First-principles data

## spinel Cu2GeO4 [I41/amd]
r2SCAN+U results
calculated min. direct gap: 2.36 eV